DFT results

With r2SCAN-L, we obtain for neptunium tribromide (P63/m) (ε_biax = +1.6% in the (0001) plane) a maximum local spin moment of 3.957 Bohr magnetons, an elastic strain energy of 0.837 meV/atom and an average in-plane stress (tensile positive) of 0.461 GPa. With r2SCAN-L, we obtain for Au6InSn (Cmmm) (+2.25% shear, axes [100] and [010]) a calculated energy gap of 0.00 eV. With GGA-PBEsol, we obtain for ordered Si0.5Ge0.4Sn0.1 (Imm2) a V/N of 22.3 Å3/atom. With AM05, we obtain for ordered Ta0.5Nb0.5N (P3m1) an electronic DOS in a window of about ±0.2 eV centered on the Fermi energy of 0.245 states/eV per atom. With HSE06+D3, we obtain for C6H8N8O8 (C2/m) a calculated direct band gap of 2.131 eV and a harmonic average of the effective mass of holes over crystal directions of 1.316 m0. With GGA-PBEsol, we obtain for O3-NaCoO2 (R-3m) (-0.5% uniaxial strain along [1-100]) an average lateral strain of 0.130 %. Calculations on Pt3Ni4Cu (I4/mmm) (pressure: 5 GPa) with rVV10 yield an electronic DOS in a window of about ±0.2 eV centered on the Fermi energy of 1.534 states/eV per atom, a spin polarization around the Fermi energy of -54.63 %, a maximum local spin moment of 0.660 Bohr magnetons and an atomic orbital magnetic moment (most magnetic element) of 0.027 Bohr magnetons. With HSE, we obtain for Ga2AlPAs2 (Imm2) a calculated direct band gap of 2.222 eV. With GGA-PBEsol, we obtain for Co2Pt2Fe (Imm2) a formation energy per atom of -0.06 eV per atom. Calculations on YMn2O6 (P-31m) with DFT-LDA yield a magnetization M of 0.56 μB per atom. Calculations on LiScPb2O6 (R3) with MACE-MPA-0 (machine-learned potential) yield an elastic stiffness coefficient c44 of 49.82 GPa, an isotropic Poisson ratio (VRH) of 0.257, a polycrystalline longitudinal sound velocity of 4.710 km/s, a transverse sound velocity vt of the polycrystalline aggregate of 2.693 km/s and an elastic Debye temperature θD of 377.6 K. With PBEsol+D3(BJ), we obtain for AsSe2 (C2/m) (at 8 GPa) a V/N of 18.6 Å3/atom. With DFT-LDA, we obtain for TiTa4Re5 (P4/mmm) (remark: doubtful: it includes the strain energy of another functional's geometry) a formation energy per atom of -0.38 eV per atom. With HSE06+D3(BJ), we obtain for HfZrTaS6 (P3m1) (at 2 GPa) a calculated energy gap of 0.00 eV. With HISS+SOC, we obtain for C4H8N2O2S (P-1) a calculated energy gap of 3.92 eV. With PET-OMat-S (machine-learned potential), we obtain for AuRhS2 (P2/c) (cell parameters taken from AuCoS2) a bulk modulus B of 162 GPa.